{"formula": "CaRh₂B₂", "sg": "Fddd", "case": "neutral Ca vacancy", "xc": "r2SCAN with the RPA's correction", "energy of a vacancy of Ca with the RPA's correction [eV]": 3.61}